Crystal	Space group	System	Theory	Lowest optical phonon frequency at Γ (imaginary shown as negative) [cm^-1]
AuPS2	Pm	-	r2SCAN+D4	104.2
ZrMnCoGe	F-43m, cubic	+3% biaxial strain in the (001) plane	LDA	170.8